First-principles data

Crystal, System, Theory, Remark, Result
a-Si3N4 surface bearing 4.3 NH2 groups and 4.3 NH groups per nm², "reaction NH2* + iPrOH → OiPr* + NH3 (iPrOH = isopropanol), 1.16 nm² supercell, gas pressure 10 Pa", transition-state theory on optB88-vdW//r2SCAN+rVV10, r2SCAN+rVV10 missed its lab check on sticking probabilities; its edge-sharing tetrahedra may be unusually reactive; one patch of a glass that a learned potential made; the slab has a lower form; with estimated vibrations, "log10 of the net rate per site in s⁻¹, ignoring competing reactions (150 °C) -7.8; log10 of the net rate per site in s⁻¹, ignoring competing reactions (250 °C) -6.5; log10 of the net rate per site in s⁻¹, ignoring competing reactions (350 °C) -5.6; log10 of the net rate per site in s⁻¹, ignoring competing reactions (450 °C) -4.9"
the gas-phase dissociation PH(NHMe)2 → PH(NHMe) + NHMe, -, PBE0-D3(BJ)//ωB97X-D3(BJ), not checked against measurements, bond dissociation energy at 0 K 3.00 eV